First-principles data

RhCoZnAl intermetallic (F-43m, cubic), (110) slab, d_slab = 4.1 Å
functional: DFT (LDA)
WF: 4.6 eV

YNiCuZn intermetallic (R3m, rhombohedral), (11-20) slab, d_slab = 4.1 Å
functional: DFT-r2SCAN
WF: 4.0 eV

HfIrIn (P-62m), (10-10) surface, 8.8 Å film
functional: r2SCAN+SOC
WF: 4.2 eV

BaSn3 intermetallic (P63/mmc, hexagonal), (0001) slab, d_slab = 5.4 Å
functional: DFT-PBEsol
WF: 2.9 eV

Ta4WC5, (100) film, about 14 Å thick ({211} on the underlying cubic axes)
functional: DFT-r2SCAN
WF: 4.3 eV

Sn2SiGe2(010) slab (C2/m, monoclinic), d_slab = 7.6 Å
functional: r2SCAN+rVV10
WF: 4.5 eV

BaSr2Zn intermetallic (P4mm, tetragonal), (110) slab, d_slab = 5.7 Å
functional: DFT-r2SCAN
WF: 2.6 eV

TiCu2 intermetallic (P6/mmm, hexagonal), (10-10) slab, d_slab = 14.5 Å
functional: DFT-r2SCAN
WF: 4.8 eV

Sc3Pt2Ag3 intermetallic (P-62m, hexagonal), (10-10) slab, d_slab = 6.3 Å
functional: SG4
WF: 3.5 eV

Pd2AgCuIn intermetallic (R3m, rhombohedral), (11-20) slab, d_slab = 8.7 Å
functional: DFT-r2SCAN
remark: doubtful: the cells may differ in a second way, such as a distortion that only some of them made, so their differences needn't come from the stated change
WF: 4.3 eV

Pd6AgZn2 (Fmmm), (010) surface, 10.9 Å film
functional: DFT (LDA)
WF: 5.3 eV

AlSn4 intermetallic, (001) film, ~13 Å thick, outermost Sn replaced by Pb
functional: DFT (LDA)
WF: 3.9 eV